Calculated properties

Calculations on the reaction O-Ti(C5H5)(NMe2)2* + O3 → O-Ti(NMe2)2(C5H5O3)* (oxidant's insertion; following O-H* + TiCp(NMe2)3 → O-Ti(C5H5)(NMe2)2* + HNMe2; the grafted Ti is bonded to one O of the surface) on low-cristobalite SiO₂(101) with 4.9 single silanol groups per square nanometre (cell cross-section 1.63 nm² parallel to the surface) with rev-vdW-DF2//r²SCAN+rVV10 (remark: not checked against measurements; an electron probably moves on adsorption; the surface has already gained unpaired spins) yield an adsorption energy before reaction (negative if bound) of -0.95 eV.

Calculations on the etch step *Al + *NH2 + HF(g) → *Al-F + NH3(g) (HF turning NH2 into NH3; once the site has reacted with 2 HF) on clean AlN(101̄0) surface (computational cell spanning 0.93 nm² in the surface plane) with RPBE//r²SCAN+rVV10 (remark: not checked against measurements) yield a reactant adsorption energy (negative if bound) of -0.75 eV and a relative energy of the separated products (separated reactants = 0) of -0.95 eV.

Calculations on the reaction O-Sn(OMe)3* + H2O → O-Sn(OH)(OMe)2* + MeOH (co-reactant's ligand exchange; following O-H* + Sn(OMe)4 → O-Sn(OMe)3* + MeOH; the grafted Sn is bonded to one O and one OH of the surface) on hydroxylated rutile SnO2(110), with 4.7 terminal OH and 4.7 bridging OH per nm² (calculated in a cell of 1.29 square nanometers) with rev-vdW-DF2//r²SCAN+rVV10 (remark: not checked against measurements; sensitive to the slab's thickness; the starting surface has a lower form) yield a reactant adsorption energy (negative if bound) of -0.67 eV, a ΔE from infinitely separated reactants to infinitely separated products of 0.07 eV, an E(separated products) − E(separated reactants) at the best site found of -0.06 eV, a pre-desorption reaction energy E_rxn (vs. separated reactants) of -0.45 eV and a volatile by-product desorption energy of 0.53 eV.

With HSE06-D3(BJ)//r²SCAN+rVV10, we obtain for the etch step HBr(g) → Br (on 1 Si) + H (on 1 N) (HBr splitting its H-Br bond, starting over Si and N) on bare (101̄0) surface of β-Si₃N₄ (computational cell spanning 1.32 nm² in the surface plane) (remark: not checked against measurements) a reactant adsorption energy (negative if bound) of -0.77 eV and a product energy minus the sum of the isolated reactant energies of -2.16 eV.

Calculations on the etch step Cl2(g) → Cl (on a further Ge) + Cl (on a further Ge), with the surface's Ge-Ge and Ge-Ge parted, and Ge-H formed (the first reaction of Cl2 near the Ge-Ge back bond of (*Ge)GeCl3; once the site has reacted with 2 HCl) on Ge(111):H (1 H per top Ge) (computational cell spanning 1.25 nm² in the surface plane) with HSE06-D3(BJ)//r²SCAN+rVV10 (remark: not checked against measurements) yield a reactant adsorption energy (negative if bound) of -0.29 eV and a product energy minus the sum of the isolated reactant energies of -0.69 eV.

Calculations on the ligand transfer Cl* + Zn(C2H5)2 → C2H5* + ZnCl(C2H5), which hands C2H5 to a top Ga atom (originally bonded to 3 N and 2 Cl) on GaN(0001) with 3 Cl per 4 outermost Ga atoms (simulation cell with a 1.05 nm² cross-section parallel to the surface) with rev-vdW-DF2//r²SCAN+rVV10 (remark: not checked against measurements; the polar slab has an unscreened field) yield an adsorption energy before reaction (negative if bound) of -0.22 eV and an energy of the adsorbed product state with respect to the separated reactants of -0.41 eV.

Calculations on the etch step (*Si)3SiCl + HF(g) → (*Si)2SiClF + *SiH (HF breaking the Si-Si back bond) on Si(111):H (1 H per top Si) (computational cell spanning 1.15 nm² in the surface plane) with HSE06-D3(BJ)//r²SCAN+rVV10 (remark: not checked against measurements) yield a reactant adsorption energy (negative if bound) of -0.21 eV.

With r²SCAN+rVV10, we obtain for the etch step H(g) → H (on the site's neighbour Si), with the surface's Si-Si parted (the first reaction of H• near the Ge-Si back bond of (*Ge)(*Si)(*SiCl)GeCl) on Cl-terminated Si₀.₅Ge₀.₅(100)-(2×1) with one Cl per dimer atom (near the site: one Si that starts bonded to Si at 2.35, Si at 2.37, Si at 2.38 and Ge at 2.41 Å, 1.22 nm² cell) (remark: not checked against measurements; one random arrangement of the alloy) a reactant adsorption energy (negative if bound) of -0.07 eV and a product energy minus the sum of the isolated reactant energies of -1.04 eV.

Calculations on the reaction AlMe3 → AlMe2* + Me* (dissociative adsorption) on bare Al(111) (1.10 nm² cell) with rev-vdW-DF2//r²SCAN+rVV10 (remark: not checked against measurements) yield an adsorption energy before reaction (negative if bound) of -0.65 eV and a reaction energy with the separated reactants as the zero of energy, to the product of -0.53 eV.

Calculations on the reaction O-H* + SnCl4 → O-SnCl3* + HCl (first ligand exchange) on a-InGaZnO₄ surface with an areal OH density of 6.9 × 10¹⁴ cm⁻² (calculated in a cell of 1.16 square nanometers) with r²SCAN+rVV10 (remark: not checked against measurements; one patch of a glass that a learned potential made) yield a reactant adsorption energy (negative if bound) of -2.13 eV.

With RPBE//r²SCAN+rVV10, we obtain for the reaction W(CO)6 → W(CO)5* + CO* (dissociative adsorption) on adsorbate-free Co(0001) (cell cross-section 0.84 nm² parallel to the surface) (remark: not checked against measurements) an adsorption energy before reaction (negative if bound) of -0.09 eV, a reaction energy with the separated reactants as the zero of energy, to the product of -0.18 eV and a reaction energy at the most stable site found, from separated reactants to product of -0.53 eV.

Calculations on the etch step *TiF + HF(g) → *TiF-F + H (on 1 O) (HF splitting its H-F bond; once the site has reacted with 1 HF) on bare (110) surface of rutile TiO₂ (simulation cell with a 1.15 nm² cross-section parallel to the surface) with rev-vdW-DF2//r²SCAN+rVV10 (remark: not checked against measurements; sensitive to the slab's thickness) yield an adsorption energy before reaction (negative if bound) of -0.78 eV and a reaction energy with the separated reactants as the zero of energy of -0.33 eV.

With ωB97M-V//r²SCAN+rVV10, we obtain for the ligand transfer F* + SiCl4 → Cl* + SiFCl3, which hands Cl to a top In atom (originally bonded to 3 O and 3 F) on fluorinated bixbyite In2O3(111), with 3.4 F per nm² (1.78 nm² cell) (remark: not checked against measurements; the reagent may bind far more strongly at the surface's O) an adsorption energy before reaction (negative if bound) of -0.52 eV.

Calculations on the reaction AsH2C(CH3)3(g) → AsHC(CH3)3* + H* (dissociative adsorption; AsHC(CH3)3 goes to the Ga atom and H to the Sb atom) at two bonded surface atoms (bare Ga and bare Sb) on clean GaSb(110) surface (cell cross-section 1.58 nm² parallel to the surface) with r²SCAN+rVV10 (remark: not checked against measurements) yield an adsorption energy before reaction (negative if bound) of -0.98 eV and a reaction energy with the separated reactants as the zero of energy, to the product of -0.65 eV.

Calculations on the reaction GeH4(g) → GeH3* + H* (dissociative adsorption; GeH3 goes to the B atom and H to the Ge atom) at the two atoms of one dimer (bare Ge and bare B) on clean Ge(001)-(2×1) (cell cross-section 2.56 nm² parallel to the surface) with r²SCAN+rVV10 (remark: not checked against measurements) yield an adsorption energy before reaction (negative if bound) of -0.38 eV and a reaction energy at the most stable site found, from separated reactants to product of -1.87 eV.

With rev-vdW-DF2//r²SCAN+rVV10, we obtain for the ligand transfer Cl* + Hhfac → hfac* + HCl, which hands hfac to a top Cu atom (originally bonded to 3 Cl) on CuCl(110) surface (simulation cell with a 1.60 nm² cross-section parallel to the surface) (remark: not checked against measurements; the whole slab distorted, so it may not be the real surface) an adsorption energy before reaction (negative if bound) of -0.52 eV and a ΔE (separated reactants → separated products, most stable surface structure found) of 0.60 eV.

With RPBE//r²SCAN+rVV10, we obtain for the etch step (*N)(*O)2SiF + HCl(g) → (*O)2SiClF···*NH (HCl adding across the Si-N back bond) on amorphous Si₂N₂O with NH₂, OH and NH surface densities of 1.7, 3.4 and 3.4 nm⁻², respectively (at the Si that starts bonded to F at 1.59, O at 1.62, O at 1.62 and N at 1.70 Å, 1.18 nm² cell) (remark: not checked against measurements; a proton is already shared or passed in the adsorbed state; one patch of a glass that a learned potential made; one site of one small amorphous model; the surface is metastable, as it has a lower form) a reactant adsorption energy (negative if bound) of -0.32 eV.

Calculations on the reaction O-H* + InMe3 → O-InMe2* + CH4 (first ligand exchange) on amorphous Al2O3 with 7.2 OH per nm² (1.11 nm² cell) with rev-vdW-DF2//r²SCAN+rVV10 (remark: not checked against measurements; one patch of a glass that a learned potential made) yield an adsorption energy before reaction (negative if bound) of -1.05 eV, a reaction energy after desorption of the gaseous product, relative to the separated reactants of -2.13 eV, a pre-desorption reaction energy, from separated reactants to adsorbed products of -2.32 eV and an energy of desorption of the gaseous product of 0.19 eV.

With RPBE//r²SCAN+rVV10, we obtain for the reaction H2(g) + Cl* → H* + HCl(g) (exchange with a surface group; the molecule's H atom bonds to the surface group's Cl atom, and the rest of the molecule stays on the surface) at a surface Al atom on AlSb (110) surface, otherwise clean (H on an adjacent Sb, 1.61 nm² surface cell) (remark: not checked against measurements; that state lies past the path's highest saddle) an adsorption energy before reaction (negative if bound) of 0.04 eV.

Calculations on the reaction N2H4(g) → N2H3* + H* (dissociative adsorption; N2H3 goes to the In adatom and H to the N rest atom) at an adatom and the nearest rest atom (bare In and bare N) on clean InN(000-1)-2×2 with In adatoms (1.30 nm² cell) with HSE06-D3(BJ)//r²SCAN+rVV10 (remark: not checked against measurements) yield an adsorption energy before reaction (negative if bound) of -1.55 eV and a reaction energy with the separated reactants as the zero of energy, to the product of -2.62 eV.

With HSE06-D3(BJ)//r²SCAN+rVV10, we obtain for the ligand transfer F* + SiHCl3 → Cl* + SiHFCl2, which hands Cl to a top La atom (originally bonded to 9 F) on LaF3(0001) (1.33 nm² cell) (remark: not checked against measurements; other bonds change too) an adsorption energy before reaction (negative if bound) of -0.88 eV, a ΔE_r from isolated reactants to desorbed products of -0.68 eV, an energy of the adsorbed product state with respect to the separated reactants of -1.23 eV and a ΔE_des of the gaseous product of 0.55 eV.

Calculations on the reaction AsH2C(CH3)3(g) + Cl* → AsHC(CH3)3* + HCl(g) (exchange with a surface group; the molecule's H atom bonds to the surface group's Cl atom, and the rest of the molecule stays on the surface) at a surface Ga atom at the trench's edge on otherwise clean GaAs(001)-β2(2×4) surface (H on an adjacent As, 2.55 nm² surface cell) with ωB97M-V//r²SCAN+rVV10 (remark: not checked against measurements) yield an adsorption energy before reaction (negative if bound) of -1.20 eV, a reaction energy after desorption of the gaseous product, relative to the separated reactants of 0.25 eV, a pre-desorption reaction energy, from separated reactants to adsorbed products of -0.25 eV and an energy of desorption of the gaseous product of 0.50 eV.

Calculations on the reaction ZrCp(NMe2)3 → Zr(C5H5)(NMe2)2* + NMe2* (dissociative adsorption) on clean TiN(100) (cell cross-section 1.16 nm² parallel to the surface) with r²SCAN+rVV10 (remark: not checked against measurements; its electronic state is in doubt) yield an adsorption energy before reaction (negative if bound) of -2.45 eV, a reaction energy with the separated reactants as the zero of energy, to the product of -2.86 eV and a reaction energy at the most stable site found, from separated reactants to product of -2.97 eV.

With ωB97M-V//r²SCAN+rVV10 with a CCSD(T) cluster correction, we obtain for the reaction H(g) + F* → HF(g) (abstraction by a radical) at a surface Si atom at a step's edge on 4H-SiC(0001̄) with single-bilayer steps and hydrogen passivation everywhere but the reaction site (H on an adjacent Si, 2.62 nm² surface cell) (remark: not checked against measurements) an adsorption energy before reaction (negative if bound) of 0.01 eV, a reaction energy after desorption of the gaseous product, relative to the separated reactants of 0.80 eV, a pre-desorption reaction energy, from separated reactants to adsorbed products of 0.48 eV and an energy of desorption of the gaseous product of 0.32 eV.

With r²SCAN+rVV10, we obtain for the etch step PF3(g) → F (on 1 Ti) + PF2 (on 1 O and 1 Ti) (PF3 breaking its P-F bond) on pristine tetragonal SrTiO₃(001) with TiO₂ termination (simulation cell with a 1.21 nm² cross-section parallel to the surface) (remark: not checked against measurements) an adsorption energy before reaction (negative if bound) of -0.65 eV and a reaction energy with the separated reactants as the zero of energy of -2.17 eV.